Computed values

The (101) face of Ta3WMoAs4 (#8) (slab: large) was studied in RPBE, where its RPBE ΔE_ads(*H) equals -0.295 eV.
The (010) face of USn2 (#65) was studied in RPBE, where its RPBE ΔE_ads(*H) equals 0.10 eV.
Within RPBE, the (10-10) face of ZnTi3N2 (#194) is found to have a RPBE ΔE_ads(*H) of -0.83 eV, a RPBE ΔE_ads(*N) of -1.62 eV and a difference in energy of adsorption (H minus N) at the GGA-RPBE level of 0.78 eV.
Within RPBE, the (01-12) surface of HfTi2N3 (P-3m1) (slab: large) is found to have a RPBE ΔE_ads(*H) of -0.29 eV.
Within RPBE, the (102) face of MgGa2SiAs4 (#121) is found to have a RPBE ΔE_ads(*H) of 0.03 eV.
The (110) surface of Ag2ZnSiTe4 (I-4) was studied in RPBE (remark: relaxed again to a volume 13% larger than its try's), where its RPBE ΔE_ads(*H) equals 0.47 eV.
Within RPBE, the (1-11) face of Na4WO5 (#2) (remark: relaxed again to a volume 11% larger than its try's) is found to have a RPBE ΔE_ads(*H) of 0.68 eV.
Within RPBE, the (111) surface of VCo2Ni (P4/mmm) is found to have a RPBE ΔE_ads(*H) of -0.58 eV.
Within RPBE, Sc3SbTe2 (Immm) is found to have a RPBE ΔE_ads(*H) of 0.19 eV.
Within RPBE, the (0001) face of tungstenite (WS2) (#194) is found to have a RPBE ΔE_ads(*H) of 2.00 eV.
The (001) surface of Rh3Sn2Si (P1) was studied in RPBE, where its RPBE ΔE_ads(*H) equals -0.01 eV, its RPBE ΔE_ads(*O) equals 0.37 eV and its difference in energy of adsorption (H minus O) at the GGA-RPBE level equals -0.39 eV.
Within RPBE, the (101) face of La5GaSn2 (#140) is found to have a RPBE ΔE_ads(*H) of -0.83 eV, an OH adsorption energy (RPBE) of -2.15 eV and a RPBE adsorption energy of H relative to that of OH of 1.32 eV.